Q: What does GGA-PBEsol give for Br4ClCs2In (I4mm, #107)?
A: The Γ-point frequency of the computational cell's topmost phonon branch is 300.4 cm⁻¹ and the mixing energy relative to Cs2InCl5 and Cs2InBr5 in the I4mm structure is 1.101 meV atom⁻¹.

Task: estimate the SevenNet-0 (machine-learned potential) result for Sr2Zn2BiAsF2 (Imma).
Answer: Γ-point frequency of the computational cell's topmost phonon branch 261.2 cm⁻¹

Task: estimate the MACE-MPA-0 (machine-learned potential) result for AgCo2Cu4In3 (Amm2, #38).
Answer: Γ-point frequency of the computational cell's topmost phonon branch 202.0 cm⁻¹

Task: estimate the PET-OMat-S (machine-learned potential) result for Mo8C3P (P422).
Answer: Γ-point frequency of the computational cell's topmost phonon branch 580.9 cm⁻¹

Task: estimate the SevenNet-l3i5 (machine-learned potential) result for CuO6Sn2Zn (R3, #146).
Answer: Γ-point frequency of the computational cell's topmost phonon branch 555.9 cm⁻¹

Q: What does MACE-MPA-0 (machine-learned potential) give for Cs2InCrI2Cl4 (I4/mmm)?
A: The Γ-point frequency of the computational cell's topmost phonon branch is 260.4 cm⁻¹.

Q: What does GGA-PBEsol give for Cs2RbNa15As6 (P31m)?
A: The Γ-point frequency of the computational cell's topmost phonon branch is 223.6 cm⁻¹ and the mixing energy relative to RbNa5As2 and CsNa5As2 in the P3m1 structure is 1.286 meV atom⁻¹.

Q: What does MACE-MPA-0 (machine-learned potential) give for AsPS4Sc8 (Amm2, #38)?
A: The Γ-point frequency of the computational cell's topmost phonon branch is 380.1 cm⁻¹.

Task: estimate the PET-MAD-S 1.6 (machine-learned potential) result for Ag4O12P2TaV (Cm, #8).
Answer: Γ-point frequency of the computational cell's topmost phonon branch 1051 cm⁻¹

Q: What does SevenNet-0 (machine-learned potential) give for CdCu2MgO4 (Cmmm, #65)?
A: The Γ-point frequency of the computational cell's topmost phonon branch is 528.8 cm⁻¹.

Task: estimate the GGA-PBEsol result for strontium gallate (Fd-3m, #227).
Answer: Γ-point frequency of the computational cell's topmost phonon branch 686.7 cm⁻¹ and Voigt-Reuss-Hill Poisson ratio ν_VRH 0.413

Q: What does rigid-ion Morse (force field) give for Sc2SiGeO7 (Imma)?
A: The Γ-point frequency of the computational cell's topmost phonon branch is 966.9 cm⁻¹.

Task: estimate the PET-MAD-S 1.6 (machine-learned potential) result for O3Po4S5 (P-43m, #215).
Answer: Γ-point frequency of the computational cell's topmost phonon branch 299.4 cm⁻¹

Task: estimate the SevenNet-0 (machine-learned potential) result for In2Al2SeS3 (Cm).
Answer: Γ-point frequency of the computational cell's topmost phonon branch 450.5 cm⁻¹

Task: estimate the GGA-PBEsol result for ordered NaBr0.5Cl0.5 (P4/mmm, #123).
Answer: Γ-point frequency of the computational cell's topmost phonon branch 180.9 cm⁻¹ and mixing energy relative to NaCl and NaBr in the Fm-3m structure 11.66 meV atom⁻¹

Task: estimate the r2SCAN+D3(BJ) result for C14N2H6SeS (P1).
Answer: Γ-point frequency of the computational cell's topmost phonon branch 3212 cm⁻¹ and mixing energy relative to C7NH3S and C7NH3Se in the P1 structure 0.481 meV atom⁻¹

Task: estimate the PET-OMAD-S (machine-learned potential) result for Br12Cs3Pb4Rb (Im-3m, #229).
Answer: Γ-point frequency of the computational cell's topmost phonon branch 163.8 cm⁻¹

Task: estimate the MACE-MPA-0 (machine-learned potential) result for ordered Ta0.5Nb1.5Ru3 (Amm2, #38).
Answer: Γ-point frequency of the computational cell's topmost phonon branch 227.5 cm⁻¹ and mixing energy relative to Ta2Ru3 and Nb2Ru3 in the I4/mmm structure -5.579 meV atom⁻¹

Q: What does PET-OMat-S (machine-learned potential) give for C3CdHg2N6 (C2/m, #12)?
A: The Γ-point frequency of the computational cell's topmost phonon branch is 1968 cm⁻¹.

Q: What does SevenNet-l3i5+D3(BJ) (machine-learned potential) give for Cs2NaLaBr5Cl (I4mm)?
A: The Γ-point frequency of the computational cell's topmost phonon branch is 245.9 cm⁻¹.

Task: estimate the rVV10 result for Ta2NbVS10 (Pm).
Answer: Γ-point frequency of the computational cell's topmost phonon branch 589.0 cm⁻¹ and mixing energy relative to Nb3VS10 and Ta3VS10 in the Pm structure -0.884 meV atom⁻¹

Task: estimate the SevenNet-0+D3(BJ) (machine-learned potential) result for Au3KLiNaP2 (R3m, #160).
Answer: Γ-point frequency of the computational cell's topmost phonon branch 367.0 cm⁻¹

Q: What does rVV10 give for S2Se2TiZr (Cm, #8)?
A: The Γ-point frequency of the computational cell's topmost phonon branch is 322.8 cm⁻¹.

Q: What does PET-OMAD-S (machine-learned potential) give for Cd3PbSSeTe2 (Fmmm, #69)?
A: The Γ-point frequency of the computational cell's topmost phonon branch is 198.7 cm⁻¹.